Calculated properties

## tetragonal rutile SnO2, (F_O–Zn_Sn) defect complex, charge 0, spin 1/2, about Cs symmetry, nucleus: Sn with 6 O at 2.01 to 2.14 Å, 2.14 Å from the atom with the most spin
HSE results
remark: the isotropic part lacks core polarization
isotropic ¹¹⁹Sn hyperfine coupling constant A_iso: 144 MHz
¹¹⁹Sn dipolar hyperfine coupling T (A∥ = a_iso + 2T): 5.62 MHz